Calculated properties

Calculations on the (010) surface of Ge4Te3S in P2/c (ending in Te over Ge2S) with r2SCAN+rVV10 yield a surface relaxation Δz of the outer Te atoms (relative to the slab center, outward positive) of 0.11 Å. With DFT (r2SCAN), we obtain for the (10-12) surface of Ta5N6 in P63/mcm (ending in N over Ta, N and Ta) a surface relaxation Δz of the outer N atoms (relative to the slab center, outward positive) of -0.05 Å. With DFT (r2SCAN), we obtain for the (112) face of LaFe2AsN in Cmcm (terminated by FeAs over Fe) a surface relaxation Δz of the outer As atoms (relative to the slab center, outward positive) of 0.12 Å and a surface relaxation Δz of the outer Fe atoms (relative to the slab center, outward positive) of -0.36 Å. With DFT (r2SCAN), we obtain for the (211) face of Zr-Ir compound Zr2Ir in I4/mcm (terminated by Ir over Zr) a surface relaxation Δz of the outer Ir atoms (relative to the slab center, outward positive) of -0.27 Å. Calculations on the (10-11) face of Fe-Ga compound Fe3Ga2 in R-3m (terminated by Ga over Fe) with DFT (r2SCAN) yield a surface relaxation Δz of the outer Ga atoms (relative to the slab center, outward positive) of -0.12 Å. Calculations on the (010) face of cesium copper scandium telluride CsCu2Sc3Te6 in C2/m (terminated by CsCu2Sc3Te6 over CsCu2Sc3Te6) with r2SCAN+rVV10 yield a surface relaxation Δz of the outer Cu atoms (relative to the slab center, outward positive) of -0.64 Å, a surface relaxation Δz of the outer Sc atoms (relative to the slab center, outward positive) of -0.37 Å and a surface relaxation Δz of the outer Cs atoms (relative to the slab center, outward positive) of 0.13 Å. Calculations on the (001) face of KCeSiS4 in P21/m (terminated by K over S) with r2SCAN+rVV10 yield a surface relaxation Δz of the outer K atoms (relative to the slab center, outward positive) of -0.21 Å. Calculations on the (112) face of hafnium copper germanide HfCuGe2 in P4/nmm (terminated by Ge over Hf2Cu2Ge2) with DFT (r2SCAN) yield a surface relaxation Δz of the outer Ge atoms (relative to the slab center, outward positive) of 0.13 Å.